DFT results

r2SCAN predicts that Ga27Pt6Y9H (Imm2) (no spin) has an E_f of -0.7 eV/atom.
r2SCAN predicts that Zn4Sb2O9 (P-3c1) has an E_f of -1.6 eV/atom.
r2SCAN+rVV10 predicts that SiSe2 (I41/a) has an E_f of -0.5 eV/atom. As measured, SiSe2 (phase not stated) has a formation enthalpy of -177.6 kJ/mol (single crystal, 298.15 K, fluorine combustion calorimetry).
r2SCAN predicts that 6H-AlN (P63mc) has an E_f of -1.6 eV/atom. In experiments on AlN (hexagonal, P63mc), the formation enthalpy is -75.6 kcal/mol (298 K).
r2SCAN gives Mn6LiGe6 (P6/mmm) an E_f of -0.2 eV/atom.
r2SCAN predicts that GaHf3Si2 (Cmcm) has an E_f of -0.8 eV/atom.
r2SCAN gives Hf7WC8 (Fm-3m) an E_f of -0.9 eV/atom.
r2SCAN predicts that TiAlLaSrO6 (P4bm) has an E_f of -3.5 eV/atom.
r2SCAN predicts that Ni2PtTe2 (P21/m) has an E_f of -0.1 eV/atom.
r2SCAN gives Mg2Ag2SrLi4Na3Te8 (C2/m) an E_f of -1.0 eV/atom.
r2SCAN+rVV10 gives NaSbOF4 (C2/c) an E_f of -2.6 eV/atom.
r2SCAN+rVV10 predicts that TlHo2As3O12 (I41/a) has an E_f of -2.2 eV/atom.
r2SCAN gives BeMgH4 (Pnma) an E_f of -0.2 eV/atom.
r2SCAN+rVV10 gives Ca2Y2O5 (P63mc) an E_f of -3.5 eV/atom.
r2SCAN predicts that WSn22EuO48 (Cmm2) has an E_f of -1.9 eV/atom.
r2SCAN gives Ti3LiNa2C3 (Cmcm) an E_f of 0.1 eV/atom.
r2SCAN predicts that Pb2YGe (Cmcm) has an E_f of -0.4 eV/atom.
optB86b-vdW gives ZrSe2 (Fd-3m) an E_f of -1.4 eV/atom.
r2SCAN predicts that pyrite-type NiP2 has an E_f of -0.4 eV/atom. As measured, NiP2 (C2/c) has a formation enthalpy of -0.447 eV/atom (298 K).
r2SCAN predicts that Sc3TaO7 (Cmcm) has an E_f of -3.5 eV/atom.
r2SCAN predicts that Au7Ag4Pd (P-3m1) has an E_f of -0.1 eV/atom.
r2SCAN+U predicts that KBa23Co7O36(NO4) (C2) has an E_f of -2.3 eV/atom.
r2SCAN predicts that Zn2MoO4 (P4122) has an E_f of -1.8 eV/atom.
r2SCAN+rVV10 predicts that In2MgSiP4 (I-42m) has an E_f of -0.4 eV/atom.